Computed values

We ran harmonic transition-state theory on rev-vdW-DF2 on HCOO(ads) → CO2(ads) + H(ads) on the Ir(111) surface (remark: this method missed its lab check on barriers) and found that its log10 of the forward rate constant in s⁻¹ (200 °C) is 2.6, its log10 of the forward rate constant in s⁻¹ (300 °C) is 4.5, its log10 of the forward rate constant in s⁻¹ (400 °C) is 5.8 and its log10 of the backward rate constant in s⁻¹ (300 °C, per site at unit coverages) is 2.3.